Simulation summary

| Formula | Space group | Case | Method | Total magnetic moment per atom [μB per atom] |
|---|---|---|---|---|
| MnGa | Cmcm | +1.2% shear strain between [100] and [010] | TM | 1.5 |